## Ta4Nb2AsPC4 [Cm, No. 8]
DFT (PBEsol) results
calculated Eg: 0.00 eV

## BaCd2Sb2, film with its surfaces parallel to the (10-11) planes, thickness t ≈ 7 Å (ordered-cell indices), Sr substitution at the outermost Ba sites
DFT (PBEsol) results
electron affinity χ: 3.53 eV

## CsRbClI [R3m, No. 160], (11-20) slab, film thickness 10.2 Å
HSE06 hybrid DFT results
calculated Eg: 4.46 eV

## Hf6ZrTiN8 [Fm-3m, No. 225]
DFT (PBE) results
enthalpy of formation: -1.75 eV per atom

## TaTi3Si4 [Pmmm, No. 47], neutral H interstitial defect, pure-element reservoirs, 32-atom supercell
DFT (PBEsol) results
formation energy: 0.61 eV

## KYF4 [R-3m], (11-20) surface, 7.9 Å film
HSE06@PBE results
IP: 9.42 eV

## ordered WS1.5Se0.5 [Pm, No. 6], atomically thin sheet, 1 layer thick
HSE06@PBE results
calculated Eg: 2.36 eV

## ScVAs2Cl2 [Pm], sheet, 2 layers
PBE+D2 results
remark: doubtful
work function: 4.81 eV

## fluorite-type nickel disilicide, (111) slab, film thickness 15.6 Å
LDA (VWN) results
electronic density of states near the Fermi level (within about 0.2 eV): 0.328 states/eV per atom

## WZ gallium arsenide, (10-10) slab, film thickness 13.8 Å
DFT (PBE) results
electron affinity χ: 3.92 eV
experimental value: GaAs (F-43m): electron affinity 4.07 eV (p-type)

## GaAlO3 [R-3, No. 148], (10-11) slab, film thickness 8.1 Å
MS2 results
IP: 7.42 eV

## half-Heusler niobium iron antimonide, (110) slab, film thickness 16.8 Å
MACE-MPA-0+D3(BJ) (machine-learned potential) results
surface energy: 2.31 J m-2

## ordered Hf0.5Ti0.5O2 [C2/m, No. 12], (001) slab, film thickness 13.1 Å
DFT (PBE) results
surface energy: 0.46 J m-2

## ZnAl2Se4 (zinc aluminum selenide) [I-4, No. 82]
DFT (PBEsol) results
enthalpy of formation: -0.80 eV per atom

## wurtzite aluminum phosphide, (10-10) slab, film thickness 16.8 Å
CHGNet 0.3.0+D3(BJ) (machine-learned potential) results
surface energy: 0.74 J m-2

## CdHgSe2 [P3m1], (11-20) surface, 8.8 Å film
DFT-LDA results
electron affinity χ: 4.92 eV